First-principles data

Task: estimate the DFT-r2SCAN result for LaMgSbO in No. 129.
Answer: magnetic moment 0.00 Bohr magnetons per atom

Task: estimate the DFT-r2SCAN result for TbRhO3 in Pnma (remark: 4f moments left out).
Answer: magnetic moment 0.00 Bohr magnetons per atom

Q: What does DFT-r2SCAN give for Li₂TiO₃ (lithium metatitanate) in No. 44?
A: The magnetic moment is 0.00 Bohr magnetons per atom.

Task: estimate the r²SCAN+rVV10 result for CrSi2-type tantalum digermanide.
Answer: magnetic moment 0.00 Bohr magnetons per atom